Simulation summary

- Hf-Ti-Pd compound HfTiPd (Pnma): GGA-PBEsol formation energy -0.40 eV per atom
- Sr-In compound SrIn5 (P6/mmm): GGA-PBEsol formation energy -0.26 eV per atom